Computed values

Task: estimate the r2SCAN+rVV10 result for a free-standing (100) film of 3 cation layers cut from polar orthorhombic (Pca21) ZrO2 (polar axis c, bare) (remark: not checked against measurements; the film left that phase as it relaxed, and what it became depends on the search).
Answer: excess stress per face along the cell's 5.06 Å edge (positive if tensile) 1.18 N/m, excess stress per face perpendicular to the cell's 5.06 Å edge (positive if tensile) 1.54 N/m and magnitude of the shear excess stress per face along the cell's 5.06 Å edge 0.03 N/m

Task: estimate the r2SCAN+rVV10 result for an isolated slab with 8 metal-atom layers built from bulk P42/nmc Hf0.5Zr0.5O2 in the (112) orientation (indexed using lattice parameters 3.6, 3.6 and 5.2 Å, alternating planes of hafnium and zirconium, uptake of 5 H2O per 37 Å² cell on each face) (remark: not checked against measurements; the film left that phase as it relaxed, and what it became depends on the search).
Answer: excess stress per face along the cell's 5.06 Å edge (positive if tensile) -1.17 N/m, excess stress per face perpendicular to the cell's 5.06 Å edge (positive if tensile) -2.48 N/m and magnitude of the shear excess stress per face along the cell's 5.06 Å edge 0.02 N/m